CoGe [P6₃/mcm] / r2SCAN / formation enthalpy -0.07 eV per atom
ScW₃Re [R3m] / r2SCAN / formation enthalpy -0.01 eV per atom